Simulation summary

According to BLYP+D3, stannite Cu₂CdSnSe₄ (I4̄2m, No. 121) (remark: without LO-TO splitting) has a highest zone-center phonon frequency of 231 cm⁻¹.